Computed values

Formula; Case; Functional; Remark; Onset energy of the oxygen K-edge NEXAFS spectrum at the 0.25 Mb level [eV]; E_centroid (O K-edge XAS, 528–548 eV) [eV]; Photon energy of the 1st of 2 absorption maxima at the oxygen K edge [eV]; hν at the 2nd of 2 O K-edge absorption maxima [eV]
a-InGaZnO4 at a low density of 5.24 g/cm³; O atom (neighbours Ga at 1.91 Å (which has 4 O), In at 2.18 Å (5 O), In at 2.22 Å (6 O), In at 2.23 Å (6 O)), quenched sample no. 8, free of defects, convolved with a 1 eV broadening function, energies calibrated on the observed peak of ZnO; r2SCAN with a full core hole; "such values missed their lab check; a learned potential made the glass"; 532.05; 538.35; 534.5; 537.9